formula & functional & remark & result \\
\hline
Pnma Sb$_{2}$Se$_{3}$(100) covered by Cmc2$_{1}$ WP$_{2}$(111) & r2SCAN+rVV10 with HSE06 band edges & this method failed a lab check: a barrier's change between two metals on one substrate & n-type SBH 0.733 eV; p-type SBH 0.608 eV \\
I4$_{1}$/amd WB(001)/Ia-3 La$_{2}$O$_{3}$(110) stack & r2SCAN+rVV10 & this method failed a lab check: work of separation & work of separation 1.23 J/m² \\